PBEsol predicts that Ag3InP2O8 (C2/m) has an effective mass of electrons of 0.45 m_e.

PBEsol gives PbGe4S2Te3 (#8) (remark: doubtful: the gap is so narrow that the bands may be inverted) an effective mass of electrons of 0.10 m_e.

LDA predicts that CaGaAsO (P63mc) (+2.25% shear strain between [0001] and [1-100]) has an effective mass of electrons of 0.12 m_e.

rVV10 predicts that C6H2B2Cl2Se4 (P-1) has an effective mass of electrons of 1.13 m_e.

r2SCAN predicts that OsP4 (C2221) has an effective mass of electrons of 0.34 m_e.

PBEsol predicts that BaCaMg4As4 (Cmmm) (remark: doubtful: the gap is so narrow that the bands may be inverted) has an effective mass of electrons of 0.26 m_e.

vdW-DF gives LiScSn2O6 (R3) an effective mass of electrons of 0.43 m_e.

r2SCAN+D3(BJ) gives trigonal Se (P3121) (+4.5% uniaxial strain along [11-20]) an effective mass of electrons of 0.24 m_e.

PBEsol predicts that Y3GaO6 (#36) (+2.4% [100] uniaxial strain, lateral dimensions fixed) has an effective mass of electrons of 0.45 m_e.

LDA gives PbHfS3 (R3c) an effective mass of electrons of 0.38 m_e.

vdW-DF gives CaMgMo2N6 (P1) (-2% biaxial strain in the (010) plane) (remark: doubtful: the gap is so narrow that the bands may be inverted) an effective mass of electrons of 0.75 m_e.

N12 predicts that Cs3KRb2O6 (Imm2) has an effective mass of electrons of 0.67 m_e.

rev-vdW-DF2 predicts that Mg3Sn2ZnO6 (#99) (under 3 GPa pressure) has an effective mass of electrons of 0.31 m_e.

WC gives cubic potassium trifluorozincate (ε_biax = +2.4% in the (110) plane) an effective mass of electrons of 0.44 m_e.

r2SCAN gives Pb3CdS2Se2 (R3m) (-2.25% biaxial strain in the (11-20) plane, other dimensions held) (remark: doubtful) an effective mass of electrons of 0.25 m_e.

HSE06+D3 gives tetrafluorosilane (SiF4) (#15) (in the GeF4 lattice) an effective mass of electrons of 0.65 m_e.

r2SCAN predicts that GaAl6NAs6 (Cm) (on the lattice of GaAl6NP6) has an effective mass of electrons of 0.27 m_e.

HSEsol gives Al6Te2Se3S (P3m1) (-1% biaxial strain in the (0001) plane) an effective mass of electrons of 0.45 m_e.

PBEsol gives MgAlGaHfO6 (R3) an effective mass of electrons of 0.40 m_e.

r2SCAN predicts that Cd2As3I (#15) (ε_biax = +1% in the (010) plane) has an effective mass of electrons of 0.27 m_e.

HSE12 gives monoclinic Cu2SiS3 (Cc) (-1.5% biaxial strain in the (001) plane) an effective mass of electrons of 0.31 m_e.

r2SCAN predicts that K2NaFeBr6 (#225) (remark: not the ground state; doubtful) has an effective mass of electrons of 2.76 m_e.

r2SCAN predicts that beta-digallium triselenide (+5.4% shear deformation between [100] and [010]) has an effective mass of electrons of 0.18 m_e.

PBEsol gives zinc metasilicate (ZnSiO3) (#63) an effective mass of electrons of 0.30 m_e.